TaNbBi₂ (Imm2, no. 44) by PET-OMAD-S (machine-learned potential) (remark: without LO-TO splitting) -> highest Γ-point phonon frequency 216 1/cm
Sb₂SeTe₂, sheet, under an in-plane biaxial strain of +2% by PET-MAD-S 1.6+D3(BJ) (machine-learned potential) (remark: without LO-TO splitting) -> highest Γ-point phonon frequency 186 1/cm